| Compound | Space group | Theory | Lowest zone-centre optic mode frequency (negative when imaginary) [cm-1] |
|---|---|---|---|
| CuInF₄ | Cmmm | PBE | 55.88 |